{"formula": "tetragonal Sn₂Sr₂AsP", "sg": "P4mm", "xc": "PBEsol + SOC", "plasma frequency ω_p [eV]": 4.0, "Fermi-surface rms of the electron group velocity [×10⁶ m/s]": 0.79, "density of states at the Fermi level for both spins [per eV per atom]": 0.28, "EPC constant λ": 0.48, "λ_tr": 0.54, "phonon energy ħω where cumulative λ_tr(ω) reaches λ_tr/2 [meV]": 8.6}
{"formula": "hexagonal Nb₃Se₄", "sg": "P6₃/m", "xc": "r2SCAN meta-GGA", "plasma frequency ω_p [eV]": 1.7, "Fermi-surface rms of the electron group velocity [×10⁶ m/s]": 0.21, "ħω_ln [meV]": 16, "α²F(ω)/ω-weighted RMS phonon energy [meV]": 20, "electron-phonon coupling constant λ times mean square phonon energy [meV²]": 280, "median phonon energy weighted by α²F(ω)/ω [meV]": 16}
{"formula": "B2 RuZr", "xc": "r2SCAN meta-GGA", "plasma frequency ω_p [eV]": 4.8, "Fermi-surface rms of the electron group velocity [×10⁶ m/s]": 0.80, "density of states at the Fermi level for both spins [per eV per atom]": 0.24, "EPC constant λ": 0.16, "λ_tr": 0.15, "phonon energy ħω where cumulative λ_tr(ω) reaches λ_tr/2 [meV]": 22}
{"formula": "tetragonal SnCa₂Ge₂", "sg": "P4/mbm", "xc": "PBEsol + SOC", "a-axis plasma energy [eV]": 4.5, "ω_p (E ∥ c) [eV]": 3.2}